{"compound": "Al2 Au3", "space_group": "Pnma", "method": "r2SCAN meta-GGA", "resistivity times mean free path along worst axis [×10⁻¹⁶ Ω m²]": 21.8}
{"compound": "C3 Cd1 N3 Rb1 S3", "space_group": "P21/c", "method": "r2SCAN meta-GGA", "mean Bader charge (Rb) [e]": 0.89, "mean Bader charge (Cd) [e]": 1.25, "mean Bader charge (C) [e]": 0.56, "mean Bader charge (N) [e]": -1.41, "mean Bader charge (S) [e]": 0.14}
{"compound": "Ga1 Sn4 Sr2 Zn3", "space_group": "P-4m2", "method": "r2SCAN meta-GGA", "field gradient Vzz (Sr) [×10²¹ V/m²]": 1.27, "field gradient's asymmetry (Sr)": 0.41, "quadrupole coupling size (Sr) [MHz]": 9.39, "highest NQR line (Sr) [MHz]": 1.54, "field gradient Vzz (Ga) [×10²¹ V/m²]": -4.84, "field gradient's asymmetry (Ga)": 0.00}
{"compound": "Ca2 Mg3 Si4", "space_group": "C2/m", "method": "r2SCAN meta-GGA", "formation energy [eV per atom]": -0.4}